crystal & symmetry & system & method & remark & specific surface energy [J m⁻²] \\
\hline
B2 NiAl(110) surface & - & 12.3-Å-thick slab & SevenNet-l3i5 (machine-learned potential) & - & 1.50 \\
CoCu intermetallic & P-6m2 & (11-20) facet, 6.1-Å-thick slab & PBEsol & - & 2.33 \\
Nb4CN(010) surface & P2_1/m & 6.2-Å-thick slab & PET-OMAD-S (machine-learned potential) & - & 2.86 \\
Sb2BiBrI2(100) surface & P2_1 & 8.7-Å-thick slab & PET-MAD-S 1.6+D3(BJ) (machine-learned potential) & doubtful & 0.16 \\
half-Heusler HfPtGe & F-43m & (110) surface, 10.8 Å film & PBEsol & - & 2.18 \\
Mo2Cr intermetallic & I4/mmm & (110) facet, 8.7-Å-thick slab & r2SCAN & doubtful: it includes the strain energy of another functional's geometry & 3.02 \\
ScAlN2 & P3m1 & (11-20) surface, 5.0 Å film & PBE & doubtful: it includes the strain energy of another functional's geometry & 1.66 \\
Co3Ni2Si10 & C2/m & (100) surface, 10.9 Å film & LDA & - & 2.25 \\
TiPtSi & Pnma & (001) surface, 3.7 Å film & PBE & - & 2.04 \\
scheelite-type ZrGeO4(001) surface & - & 7.9-Å-thick slab & SevenNet-l3i5 (machine-learned potential) & - & 0.89 \\
FeB4 & Pnnm & (010) surface, 5.3 Å film & r2SCAN & doubtful: it includes the strain energy of another functional's geometry & 3.96 \\
ordered Zr0.6Ti0.4N(100) surface & C2/m & 14.2-Å-thick slab & PBEsol & doubtful: it includes the strain energy of another functional's geometry & 1.99 \\